DFT results

crystal & symmetry & case & theory & remark & electronic density of states near the Fermi level (within about 0.2 eV) [states/eV per atom] \\
\hline
B2 AlIr & - & P = 10 GPa & DFT-PBE & doubtful & 0.256 \\
Al$_2$Cu & P$\bar{3}$m1 & - & rSCAN & - & 0.213 \\